Calculated properties

With PW91, we obtain for fcc nickel (spins ferromagnetic) a net magnetic moment μ of 0.6 μB/atom. Measurements on Ni (fcc, Fm-3m) find a saturation moment per atom of 0.61 μB.
Calculations on Ni4HgCdO8 (F-43m, #216) with PBE yield a net magnetic moment μ of 0.3 μB/atom.
Calculations on V4CaRb2O12 (I-4, #82) with PBE+U yield a net magnetic moment μ of 0.0 μB/atom.
With r2SCAN, we obtain for Fe6GaSn (P4/mmm) a net magnetic moment μ of 1.8 μB/atom.